Crystal	Space group	Functional	Result
InZr3Te6	P21/m	r2SCAN+rVV10	field gradient Vzz (In) -6.74 ×10²¹ V/m²; field gradient's asymmetry (In) 0.31; quadrupole coupling size (In) 126 MHz; highest NQR line (In) 20.8 MHz
TlCdBr₃	Pnma, #62	r2SCAN+rVV10	field gradient Vzz (Tl) -2.75 ×10²¹ V/m²; field gradient's asymmetry (Tl) 0.18; field gradient Vzz (Cd) -2.79 ×10²¹ V/m²; field gradient's asymmetry (Cd) 0.97
TiTa₅Ir₂	P4̄m2, #115	r2SCAN	field gradient Vzz (Ti) 1.33 ×10²¹ V/m²; field gradient's asymmetry (Ti) 0.00; quadrupole coupling size (Ti) 7.92 MHz; highest NQR line (Ti) 1.70 MHz
Sr₃(AsO₄)₂	P2₁/c, #14	r2SCAN	field gradient Vzz (As) -1.46 ×10²¹ V/m²; field gradient's asymmetry (As) 0.94; quadrupole coupling size (As) 11.0 MHz; highest NQR line (As) 6.24 MHz
BiScO₃	R3c, #161	r2SCAN	field gradient Vzz (Bi) -38.3 ×10²¹ V/m²; field gradient's asymmetry (Bi) 0.00; quadrupole coupling size (Bi) 391 MHz; highest NQR line (Bi) 65.1 MHz; field gradient Vzz (Sc) 2.31 ×10²¹ V/m²; field gradient's asymmetry (Sc) 0.00
Nb₁₂InSb₃	Pmmm, #47	r2SCAN	field gradient Vzz (In) -0.88 ×10²¹ V/m²; field gradient's asymmetry (In) 0.92; quadrupole coupling size (In) 16.4 MHz; highest NQR line (In) 2.54 MHz
Mg₂CdZn₂S₅	I4̄m2, #119	r2SCAN	field gradient Vzz (Zn) 1.36 ×10²¹ V/m²; field gradient's asymmetry (Zn) 0.38; quadrupole coupling size (Zn) 4.00 MHz; highest NQR line (Zn) 1.17 MHz
La₃Ag₂Ga	P3̄m1, #164	r2SCAN	field gradient Vzz (Ga) -0.32 ×10²¹ V/m²; field gradient's asymmetry (Ga) 0.00; quadrupole coupling size (Ga) 1.32 MHz; highest NQR line (Ga) 0.660 MHz
Ba6Sb3O	Cmc21	r2SCAN+rVV10	field gradient Vzz (O) -0.68 ×10²¹ V/m²; field gradient's asymmetry (O) 0.09; quadrupole coupling size (O) 0.422 MHz; highest NQR line (O) 0.126 MHz
KPaSe₂S	P4/mmm, #123	r2SCAN+rVV10	field gradient Vzz (K) -0.144 ×10²¹ V/m²; field gradient's asymmetry (K) 0.00; quadrupole coupling size (K) 0.210 MHz; highest NQR line (K) 0.105 MHz; field gradient Vzz (Pa) -12.3 ×10²¹ V/m²; field gradient's asymmetry (Pa) 0.00
Li₄CrRhO₆	P1, #1	r2SCAN+U	field gradient Vzz (Cr) -6.63 ×10²¹ V/m²; field gradient's asymmetry (Cr) 0.09; quadrupole coupling size (Cr) 24.1 MHz; highest NQR line (Cr) 12.0 MHz; field gradient Vzz (Rh) -15.6 ×10²¹ V/m²; field gradient's asymmetry (Rh) 0.10
Ti₂VO₅(OH)	P2₁/c, #14	r2SCAN+U	field gradient Vzz (V) -8.85 ×10²¹ V/m²; field gradient's asymmetry (V) 0.24; quadrupole coupling size (V) 11.1 MHz; highest NQR line (V) 2.37 MHz; field gradient Vzz (H) 3.74 ×10²¹ V/m²; field gradient's asymmetry (H) 0.02